Calculations on TiFeMn2O6 (P1) with r2SCAN+U yield a volume of 10.6 Å³/atom.

With DFT-r2SCAN, we obtain for Ac2Pb2O7 (Fd-3m) a calculated band gap of 1.11 eV.

With DFT-HSE06, we obtain for Pb3Rb2O7 (P2/m) a calculated least direct gap of 1.86 eV.

With DFT-r2SCAN, we obtain for V2B (Cmcm) a density of 5.96 g/cm³, a cohesive energy of 5.78 eV/atom and a states at Fermi level of 0.635 per eV per atom.

Calculations on K3SbSe4 (R3c) with DFT-HSE06 yield a calculated band gap of 2.45 eV.

Calculations on Si2H2S3 (P-421c) with r2SCAN+D4 yield a volume of 18.6 Å³/atom.

Calculations on V2Ni3S6 (C2/m) with DFT-r2SCAN yield a volume of 15.5 Å³/atom.

Calculations on Gd3KS5 (Cmcm) with DFT-PBE yield a calculated least direct gap of 1.01 eV.

With DFT-r2SCAN, we obtain for GaAuZnO3 (R3m) a net magnetic moment of 0.00 μB/atom.

With r2SCAN+rVV10, we obtain for orthorhombic CsCaI3 (Pnma) a bulk modulus of 18 GPa.

With DFT-r2SCAN, we obtain for CoOHF (Pmn21) a density of 4.40 g/cm³, an energy above competing phases of -6 meV/atom and a cohesive energy of 4.23 eV/atom.

Calculations on RbSbO3 (R-3) with r2SCAN+rVV10 yield a volume of 16.3 Å³/atom.